HSE06+SOC gives p-type transport in K3PdH5 (space group P4/mbm) a Seebeck coefficient at 300 K (doping 1e+18 per cm³) of 557 μV/K, a Seebeck coefficient at 300 K (doping 1e+19 per cm³) of 361 μV/K, a Seebeck coefficient at 300 K (doping 1e+20 per cm³) of 179 μV/K and a Seebeck coefficient at 300 K (doping 1e+21 per cm³) of 71 μV/K. HSE06 gives Bi4V2O11 (space group Cm) an electronic permittivity of 5.18, a refractive index of 2.28, a birefringence of 0.057, a reflectance below the gap of 0.152 and an electronic polarisability of 33.6 Å³ per formula unit. In experiments on Bi2VO5.5 (alloy), the refractive index is 2.42 (visible range, exact wavelength not stated; sol-gel film annealed at 650 C, spectroscopic ellipsometry). r2SCAN gives Ba3ZnSb2O9 (space group P-3m1) (remark: without LO-TO splitting) a top optical phonon of 726 cm-1. HSE06+SOC gives p-type transport in Ruddlesden-Popper Ba2ZrO4 a Seebeck coefficient at 300 K (doping 1e+18 per cm³) of 699 μV/K, a Seebeck coefficient at 300 K (doping 1e+19 per cm³) of 501 μV/K, a Seebeck coefficient at 300 K (doping 1e+20 per cm³) of 306 μV/K and a Seebeck coefficient at 300 K (doping 1e+21 per cm³) of 133 μV/K. r2SCAN+SOC gives GeAsSe (space group Pnna) a undoped Seebeck coefficient (a, 900 K) of -848 μV/K, a undoped Seebeck coefficient (b, 900 K) of -646 μV/K and a undoped Seebeck coefficient (c, 900 K) of -486 μV/K. HSE06+SOC gives La3SbN2 (space group Pmmn) a undoped Seebeck coefficient (c, 300 K) of -117 μV/K, a undoped Seebeck coefficient (c, 600 K) of -69 μV/K and a undoped Seebeck coefficient (c, 900 K) of -63 μV/K. HSE06+SOC gives holes in orthorhombic CaTiO3 (space group Pnma) a Seebeck coefficient at 300 K (doping 1e+18 per cm³) of 696 μV/K, a Seebeck coefficient at 300 K (doping 1e+19 per cm³) of 500 μV/K, a Seebeck coefficient at 300 K (doping 1e+20 per cm³) of 320 μV/K and a Seebeck coefficient at 300 K (doping 1e+21 per cm³) of 183 μV/K. r2SCAN gives BaSrO2 (space group R-3m) (at 300 K) a cubic forces at classical thermal displacements percent of harmonic of 18, a four phonon percent of heat carrying phonons scattering of 12 and a tunnelling percent of conductivity of 6.